First-principles data

| Compound | System | Theory | Remark | Result |
|---|---|---|---|---|
| indium zinc oxide (amorphous, 5 In per 1 Zn) | In atom (bonded to 5 O at 2.07 to 2.22 Å) (the higher in coupling of 2 such), no defects, quench #7 | LAK on r2SCAN geometries | such values missed their lab check, which had only other elements; a learned potential made the glass | indium-115 quadrupolar coupling C_Q 366 MHz |
| In-Ga-Zn oxide (amorphous, 10:1:1 metal atomic ratio) | In atom (bonded to 6 O; 3.97 Å from the defect) at an O vacancy with one H 3.3 Å away (charge -1; as H on metal; the missing O was bonded to 2 Ga and 1 Zn; the metals nearest to the vacant site are Ga at 1.6 Å, In at 2.0 Å, Ga at 2.2 Å, Zn at 3.3 Å and In at 3.7 Å) | LAK on r2SCAN geometries | such values missed their lab check, which had only other elements; a learned potential made the glass; it may ionize in a larger cell; metals trap two of the electrons, and in HSE06 such forms are almost never as stable as charge +1; includes a lasting rearrangement of the glass | indium-115 quadrupolar coupling C_Q 57 MHz |
| amorphous-phase In2O3 | In atom (neighbours O at 2.10, 2.19, 2.20 and 2.39 Å; H at 1.75 Å; nearest metal In at 3.41 Å; 1.75 Å from the defect) at an O vacancy with one H 2.8 Å away (charge -1; as H on metal; the missing O was bonded to 4 In; the metals nearest to the vacant site are In at 1.8 Å, In at 2.1 Å, In at 2.1 Å, In at 2.6 Å and In at 3.7 Å) | HSE06 on r2SCAN geometries | such values missed their lab check, which had only other elements; a learned potential made the glass; it may ionize in a larger cell; metals trap two of the electrons, and in HSE06 such forms are almost never as stable as charge +1; the sign means little, as η is near 1 | indium-115 quadrupolar coupling C_Q -462 MHz; asymmetry η_Q of the quadrupole coupling tensor 0.91 |
| amorphous In-Ga oxide (In:Ga = 1:2) | In atom (bonded to 5 O and 1 H; to 6 O without the defect; 2.31 Å from the defect) at an O vacancy holding one H (charge +1; as H on metal; the missing O was bonded to 3 In and 1 Ga; nearest metals Ga at 1.9 Å, In at 2.1 Å, In at 2.3 Å, In at 2.7 Å and In at 3.6 Å) | DFT-r2SCAN | such values missed their lab check, which had only other elements; a learned potential made the glass | indium-115 quadrupolar coupling C_Q 323 MHz; asymmetry η_Q of the quadrupole coupling tensor 0.30 |
| In-Ga-Zn oxide (amorphous, 1:4:1 metal atomic ratio) | In atom (neighbours O at 2.04, 2.15, 2.18 and 2.18 Å; H at 1.80 Å; nearest metal Zn at 2.85 Å; 1.8 Å from the defect) at interstitial H (charge -1; as H on metal; nearest metals In at 1.8 Å, Ga at 2.2 Å, Ga at 2.5 Å, Ga at 2.7 Å and In at 2.8 Å) | LAK on r2SCAN geometries | such values missed their lab check, which had only other elements; a learned potential made the glass; usually not the lowest form at this charge; includes a lasting rearrangement of the glass | indium-115 quadrupolar coupling C_Q -95 MHz; asymmetry η_Q of the quadrupole coupling tensor 0.34 |
| indium zinc oxide (amorphous, 1 In per 1 Zn) | In atom (bonded to 6 O; 2.59 Å from the defect) at interstitial H (charge +1; as a hydroxyl; nearest metals In at 2.6 Å, In at 2.6 Å, In at 2.8 Å, Zn at 2.9 Å and Zn at 3.1 Å) | HSE06 on r2SCAN geometries | such values missed their lab check, which had only other elements; a learned potential made the glass | indium-115 quadrupolar coupling C_Q 137 MHz |
| amorphous In-Ga-Zn oxide (In:Ga:Zn = 3:1:1) | In atom (bonded to 6 O; 3.97 Å from the defect) at interstitial H (charge -1; as H on metal; nearest metals Ga at 1.8 Å, In at 1.9 Å, Zn at 3.0 Å, In at 3.4 Å and In at 3.4 Å) | HSE06 on r2SCAN geometries | such values missed their lab check, which had only other elements; a learned potential made the glass; usually not the lowest form at this charge | indium-115 quadrupolar coupling C_Q 124 MHz |
| In-Ga-Zn oxide (amorphous, 2:1:3 metal atomic ratio) | In atom (with a share of the trapped electrons; neighbours O at 2.08, 2.22, 2.26, 2.45 and 2.46 Å; nearest metal Zn at 2.58 Å; 4.91 Å from the defect) at interstitial H (charge -1; as a hydroxyl; nearest metals Zn at 2.4 Å, Ga at 2.4 Å, Zn at 2.4 Å, Zn at 2.7 Å and Ga at 3.1 Å) | DFT-r2SCAN | such values missed their lab check, which had only other elements; a learned potential made the glass; it may ionize in a larger cell; metals trap two of the electrons, and in HSE06 such forms are almost never as stable as charge +1 | indium-115 quadrupolar coupling C_Q -415 MHz; asymmetry η_Q of the quadrupole coupling tensor 0.82 |